DFT results

According to r2SCAN+U, Be15Cr2O18 in P-31m has a shear modulus G of 149 GPa and an elastic modulus (E) of 363 GPa.

According to r2SCAN, Na3Al2V3O12 in Ia-3d has a shear modulus G of 65 GPa and an elastic modulus (E) of 163 GPa.

At the r2SCAN+rVV10 level, cubic La7Po8 in No. 225 shows a shear modulus G of 23 GPa and an elastic modulus (E) of 60 GPa.

According to r2SCAN, trigonal PtAuInBi in No. 156 has a shear modulus G of 25 GPa and an elastic modulus (E) of 69 GPa.

At the r2SCAN+rVV10 level, LiAg3Si2O6 in P21 shows a shear modulus G of 18 GPa and an elastic modulus (E) of 50 GPa.

At the r2SCAN+rVV10 level, tetragonal CsInTe2 in No. 122 shows a shear modulus G of 8 GPa and an elastic modulus (E) of 21 GPa.

According to PBEsol, rhombohedral MnFeAl4N6 in No. 160 has a shear modulus G of 93 GPa and an elastic modulus (E) of 243 GPa.

At the r2SCAN level, orthorhombic Zr2Si3 in No. 59 shows a shear modulus G of 99 GPa and an elastic modulus (E) of 238 GPa.

According to r2SCAN+U, rhombohedral FeSc(BO3)2 in No. 148 has a shear modulus G of 93 GPa and an elastic modulus (E) of 239 GPa.

At the r2SCAN+U level, monoclinic Ba2U3O11 in No. 8 shows a shear modulus G of 34 GPa and an elastic modulus (E) of 88 GPa.

At the PBEsol level, trigonal Hf2O in No. 162 shows a shear modulus G of 111 GPa and an elastic modulus (E) of 277 GPa.

According to r2SCAN, trigonal Y2CF2 in No. 164 has a shear modulus G of 75 GPa and an elastic modulus (E) of 187 GPa.

According to r2SCAN+rVV10, triclinic iridium ditelluride in No. 2 has a shear modulus G of 35 GPa and an elastic modulus (E) of 88 GPa.

At the r2SCAN+rVV10 level, monoclinic ZrSn2Se4 in No. 12 shows a shear modulus G of 10 GPa and an elastic modulus (E) of 25 GPa.

At the r2SCAN+rVV10 level, cubic Tl3AsTe3 in No. 198 shows a shear modulus G of 8 GPa and an elastic modulus (E) of 22 GPa.

According to r2SCAN, Ca7Si3O in Cmcm has a shear modulus G of 25 GPa and an elastic modulus (E) of 64 GPa.

According to r2SCAN+rVV10, NaAg3Si2O6 in Pca21 has a shear modulus G of 22 GPa and an elastic modulus (E) of 62 GPa.

According to PBEsol, La2NiSe2S2 in I4/mmm has a shear modulus G of 38 GPa and an elastic modulus (E) of 100 GPa.

At the r2SCAN+U level, trigonal Ba10HgPtV6O24 in No. 147 shows a shear modulus G of 27 GPa and an elastic modulus (E) of 70 GPa.

At the r2SCAN level, BeZn8As6 in P-1 shows a shear modulus G of 33 GPa and an elastic modulus (E) of 84 GPa.

According to r2SCAN, rhombohedral Sr3Lu4O9 in No. 155 has a shear modulus G of 57 GPa and an elastic modulus (E) of 150 GPa.

According to r2SCAN+U, monoclinic Ca2V3O8 in No. 12 has a shear modulus G of 58 GPa and an elastic modulus (E) of 151 GPa.

According to r2SCAN, orthorhombic BaSr2Be4Si4B4O21 in No. 31 has a shear modulus G of 75 GPa and an elastic modulus (E) of 179 GPa.

At the r2SCAN+D4 level, hexagonal tungsten sulfoselenide (WSeS) in No. 187 shows a shear modulus G of 39 GPa and an elastic modulus (E) of 93 GPa.